Computed values

Compound; System; Functional; Remark; Result
Si–Si scission by F⁻(aq) at Si(OH)2-Si in a Si(100) cluster model (edge site, H-terminated Si10 cage); 1 M etchant, 3 more waters treated explicitly, associative channel; ωB97M-V/SMD//B3LYP-D4; this method missed its lab check; "free energy of activation ΔG_act (25 °C, max. rise from reactants or any prior minimum) 33.2 kJ mol⁻¹; log10 of the per-bond transition state theory rate in s⁻¹ at 25 °C in 1 M etchant 7.0; Eyring log(k_2/M⁻¹ s⁻¹) per bond at 25 °C and infinite dilution 7.0"
the aqueous cleavage of the Si-H bond of Si(OSiH3)3-H (a cluster model of silicon's native oxide) by HO2⁻ (keeping its O-O bond); 3 further explicit waters, etchant at 1 mol/L, associative path; LC-ωPBE-D3(BJ)/SMD//B3LYP-D4; this method missed its lab check; "free energy of activation ΔG_act (25 °C, max. rise from reactants or any prior minimum) 51.4 kJ mol⁻¹; log10 of the per-bond transition state theory rate in s⁻¹ at 25 °C in 1 M etchant 3.8"
Si–N bond cleavage in the silicon nitride cluster model Si(OH)3-NHSiH3 by HF with H3PO4 in aqueous solution; 1 M pre-complexed etchant, +3 explicit H2O, associative route; LC-ωPBE-D3(BJ)/SMD//B3LYP-D4; "this method missed its lab check; ωB97M-V's Si-N barriers are far below those from measured etch rates"; "free energy of activation ΔG_act (25 °C, max. rise from reactants or any prior minimum) 44.4 kJ mol⁻¹; base-10 logarithm of the per-bond Eyring rate in s⁻¹ at 25 °C and a pre-associated etchant concentration of 1 mol L⁻¹ 5.0"
aqueous oxidation of the Si-H bond of Si(SiH3)(NH2)(OH)-H (a cluster model of silicon with nitrogen) by HO2⁻; 3 additional explicit waters, etchant concentration 1 mol L⁻¹, via a stepwise oxidation mechanism, not the lowest route located; ωB97M-V/C-PCM//B3LYP-D4; "this method missed its lab check; rough, as a constrained structure stands in for a saddle; probably too high, as this functional overestimates saddles with a long O-O bond"; free energy of activation ΔG_act (25 °C, max. rise from reactants or any prior minimum) 74.4 kJ mol⁻¹